Simulation summary

compound; symmetry; method; remark; result
BeO (10-10)/BaCu2Se2 (100) junction; -; r2SCAN+rVV10; -; "ideal work of separation 0.757 J/m^2; minimum distance across the interface d_min 2.28 Å; interfacial dipole energy 1.11 eV"
InGaSb2 (100) [zincblende (110)]/ZnSnP2 (110) junction; -; r2SCAN+rVV10 with HSE06 band edges; -; "E_v(film) - E_v(substrate) 0.509 eV; E_c(film) - E_c(substrate) -1.10 eV"
TiAlN2 (001) [rock salt (100)]/Ga (001) junction, fit 2; -; r2SCAN+rVV10; -; "ideal work of separation 1.61 J/m^2; minimum distance across the interface d_min 2.32 Å; interfacial contact potential -2.59 eV"
CaCu6Ge2; Cmcm, no. 63; r2SCAN; -; bulk modulus K 97 GPa
Fm-3m MgS(100) on I-42d CuGaS2(101), fit 2; -; r2SCAN+rVV10; -; "ideal work of separation 0.364 J/m^2; minimum distance across the interface d_min 2.29 Å; interfacial dipole energy -0.814 eV"
W(110) on KCl(001) (rock salt structure); -; r2SCAN+rVV10; -; equilibrium interface separation d_eq 2.84 Å
junction between β-(Al0.625Ga0.375)2O3 and β-Al1.5In0.25Ga0.25O3 on β-Al0.5Ga1.5O3(001); -; a dielectric-dependent hybrid + spin-orbit coupling; -; "E_c(second layer) - E_c(first layer) -0.261 eV; calculated bandgap of the first layer 6.49 eV; calculated bandgap of the second layer 6.31 eV"
junction between KNb0.75Sb0.25O3 and NaTa0.25Nb0.75O3 on BaTiO3(001); -; a dielectric-dependent hybrid + spin-orbit coupling; this method failed a lab check: barrier for electrons; E_c(second layer) - E_c(first layer) 0.227 eV
Fm-3m NbN(100) on Fddd TiSi2(111); -; r2SCAN+rVV10; -; "ideal work of separation 1.69 J/m^2; minimum distance across the interface d_min 1.83 Å; interfacial contact potential -1.58 eV"
Rh (111)/NiGe (001) junction, fit 2; -; r2SCAN+rVV10; -; "ideal work of separation 3.44 J/m^2; minimum distance across the interface d_min 2.29 Å; interfacial contact potential 0.695 eV"
PtS (110)/Cu2CdGeS4 (110) junction; -; r2SCAN+rVV10; -; "ideal work of separation 0.788 J/m^2; minimum distance across the interface d_min 2.28 Å; interfacial dipole energy 1.04 eV"
junction between Ca0.5Pb0.5SnO3 and KTaO3 on SrSnO3(001); -; a dielectric-dependent hybrid + spin-orbit coupling; -; "E_v(first layer) - E_v(second layer) 0.619 eV; calculated bandgap of the first layer 3.27 eV; calculated bandgap of the second layer 3.66 eV"
junction between AlGaAs (Al content 43.75%) and Hg0.4375Zn0.5625S0.5625Se0.4375 on In0.6875Al0.3125P(110); -; HSE06 + spin-orbit coupling; this method failed a lab check: barrier for electrons; E_c(second layer) - E_c(first layer) -0.919 eV
Pt (100) contact to AgCd2GaS4 (010), fit 3; -; r2SCAN+rVV10 with HSE06 band edges; this method failed a lab check: a barrier's change between two metals on one substrate; "φ_Bn 0.990 eV; φ_Bp 1.24 eV"
TbZn (110)/SrBi2O4 (100) junction; -; r2SCAN+rVV10; -; "minimum distance across the interface d_min 2.05 Å; interfacial dipole energy 1.68 eV"
Fm-3m Mg2Sn(111) on Pm-3m CsBr(110); -; r2SCAN+rVV10; -; "ideal work of separation 0.419 J/m^2; minimum distance across the interface d_min 2.67 Å; interfacial dipole energy 1.41 eV"
NaBr (110)/RbO (001) junction; -; r2SCAN+rVV10 with HSE06 band edges; -; "E_v(film) - E_v(substrate) -4.09 eV; E_c(film) - E_c(substrate) -2.25 eV"
La2Hf2O7 (110)/GaP (110) junction; -; r2SCAN+rVV10; -; "ideal work of separation 0.906 J/m^2; minimum distance across the interface d_min 1.91 Å; interfacial dipole energy -1.69 eV"
HfSe2 (0001)/tetragonal PbTiO3 (100) junction; -; r2SCAN+rVV10; -; "ideal work of separation 0.372 J/m^2; minimum distance across the interface d_min 3.03 Å; interfacial dipole energy -0.0394 eV"
Bi (0001) on Ga2O3 (01−12) (corundum type); -; r2SCAN+rVV10; this method failed a lab check: a work of adhesion's change between two substrates; "ideal work of separation 0.520 J/m^2; adhesion energy W_ad (capped at twice the metal's surface energy) 0.518 J/m^2; wetting angle θ 48.2 °"
BaSrTi2O6 (110) [perovskite (100)]/RuS2 (100) junction; -; r2SCAN+rVV10; -; "ideal work of separation 0.998 J/m^2; minimum distance across the interface d_min 2.59 Å; interfacial dipole energy 0.743 eV"
amorphous SiO2/HfO2 with an oxide layer of 50% La and 50% Ta; -; r2SCAN; a learned potential made the glass; "ΔV_T -0.384 V; thickness increase 3.13 Å; formation energy per cation from the crystalline oxide -0.295 eV"
CoSi2 (111)/hexagonal CdS (11-20) junction; -; r2SCAN+rVV10; this method failed a lab check: work of separation; ideal work of separation 1.10 J/m^2
junction between β-(Al0.375Ga0.625)2O3 and β-(Al0.25Ga0.75)2O3 on β-(Al0.375Ga0.625)2O3(001); -; a dielectric-dependent hybrid + spin-orbit coupling; -; "E_c(second layer) - E_c(first layer) -0.237 eV; calculated bandgap of the first layer 5.94 eV; calculated bandgap of the second layer 5.61 eV"